Calculated properties

amorphous InGaZnO4 with 6.9 OH groups/nm², F atom (in a molecule with no bond to the surface; bonded to Cl) of intact adsorbed ClF3, adsorbate coverage of 0.86 per nm² by r2SCAN+rVV10 (remark: one small patch, and a learned potential made the glass; the surface is metastable, as it has a lower form; at best metastable, as a reacted form is lower) → r(F-Cl) 1.88 Å, height h above the top non-H atom of the adsorbate-free slab -0.2 Å
(110) facet of ZnF2, ligand transfer F* + SiBr4 → Br* + SiFBr3, which hands Br to a top Zn atom (originally bonded to 5 F), surface area of 1.65 nm² per cell by RPBE//r2SCAN+rVV10 (remark: not checked against measurements) → adsorption energy before reaction (negative if bound) 0.36 eV, reaction energy at infinite separation of both reactants and products -0.65 eV, reaction energy to the adsorbed products, referenced to the separated reactants, excluding desorption 0.18 eV, desorption energy (E_des) of the gas-phase product -0.84 eV
corundum (aluminum(III) oxide), oxygen vacancy paired with lanthanum on the aluminum site, charge -1, spin 1/2, about C1 symmetry, nucleus: La with 9 O at 2.21 to 3.03 Å, part of the defect and with the most spin by HSE06 (remark: hardly checked against measurements for such a metal; the orbital term is left out, and may be large; the isotropic part lacks core polarization) → ¹³⁹La A-tensor principal component (smallest in magnitude) -15.8 MHz, intermediate-magnitude principal value of the ¹³⁹La hyperfine tensor 41.4 MHz, largest-magnitude principal value of the HFC tensor A(¹³⁹La) -64.3 MHz
ReF6 + Al(CH3)2Cl → ReClF5 + Al(CH3)2F ligand-exchange transition state in the gas phase, doublet manifold, reaction step 1 of 2 by ωB97X-D3(BJ) → d(Re–F) for the bond broken by the reaction 1.94 Å, Re-F Mayer bond order (bond broken by the reaction) 0.64, d(Al–Cl) for the bond broken by the reaction 2.21 Å, Al-Cl Mayer bond order (bond broken by the reaction) 0.82, separation of the rhenium and chlorine atoms between which the reaction forms a bond 3.01 Å, Mayer bond order for the rhenium–chlorine bond established in the course of the reaction 0.34
diamond(111), with one H on each top C atom, after adsorbing 1.1 O per nm², reaction H2O(g) → O(surface) + H2(g), surface area of 0.88 nm² per cell by (RPA+rSE)@PBEsol//r2SCAN+rVV10 (remark: r2SCAN+rVV10 missed its lab check on metals) → mean reaction energy between zero coverage and this coverage 0.72 eV
hydroxylated m-ZrO2(001) with 7.5 bridging OH per nm², reaction O-TiCl3* + H2O → O-TiCl2(OH)* + HCl (co-reactant's ligand exchange; following O-H* + TiCl4 → O-TiCl3* + HCl; the grafted Ti is bonded to two O and one OH of the surface), in-plane supercell area of 1.07 nm² by RPBE//r2SCAN+rVV10 (remark: r2SCAN+rVV10 missed its lab check on barriers; a lower path may exist; the barrier may be largely the molecule's release from another site) → E_a as the largest rise from a minimum to a saddle point 1.34 eV, transition-state energy relative to the separated reactants 0.85 eV, reverse energy barrier, maximum climb from a local minimum to a saddle point 0.32 eV
Cl-precovered Mo(110) (8.9 Cl per nm²) with adsorbed CH3O, in-plane cell area 1.12 nm² by optB88-vdW//rev-vdW-DF2 (remark: the same calculation in rev-vdW-DF2 missed its lab check on clean surfaces; the layer rearranges into a higher form than its reference, and a lower one may exist) → formation energy relative to CH4(g), H2O(g) and H2(g) 0.34 eV, adsorption energy penalty vs. the clean surface (positive = weaker binding) 0.97 eV
Ga-Zn-O in the amorphous phase (Ga:Zn at. ratio 1:5), O atom (bonded to 4 Zn; 3.17 Å from the defect) at interstitial H (charge -1; as H on metal; nearest metals Zn at 1.7 Å, Zn at 1.8 Å, Zn at 2.9 Å, Zn at 3.0 Å and Ga at 3.1 Å) by HSE06 on r2SCAN geometries (remark: such values missed their lab check; a learned potential made the glass; usually not the lowest form at this charge) → ¹⁷O C_Q 2.62 MHz